Crystal; Space group; Case; Theory; Net f spin on the atom (in its PAW sphere) [electrons]
HfZrO4; Pc; Sr on Hf's site next to a vacancy of O, polar orthorhombic phase, Hf and Zr in alternate (001) planes, charge -1, spin 1/2, on the O site with 2 Hf and 1 Zr at a mean 2.11 Å, about C1 symmetry, nucleus: Zr with 6 O at 2.03 to 2.24 Å, with the most spin; HSE06; 0.001